DFT results

## diamond cubic Si, substitutional zinc next to substitutional zinc, charge -2, atom: Si with 1 Zn at 2.33 Å and 3 Si at 2.33 to 2.36 Å, 2.3 Å from the defect
HSE06 ΔSCF on r2SCAN geometries results
remark: such values missed their lab check; one k-point can split like atoms by about 0.3 eV; the frozen core may make Si's shifts 10 to 20% too large
EB(Si 2p) − EB(Si 2p, perfect crystal): -1.16 eV

## cubic TaC, nitrogen on the carbon site
GGA-PBEsol results
remark: not checked against measurements
change in defect formation energy at -1.5% volumetric strain under hydrostatic deformation: -21 meV
change in defect formation energy at +1.5% volumetric strain under hydrostatic deformation: 18 meV
formation energy relative to the unstrained crystal at -2% biaxial strain in the (001) plane: -57 meV
formation energy relative to the unstrained crystal at +2% biaxial strain in the (001) plane: 29 meV
formation energy relative to the unstrained crystal at -1% strain under [100] uniaxial stress: -9 meV
formation energy relative to the unstrained crystal at +1% strain under [100] uniaxial stress: 8 meV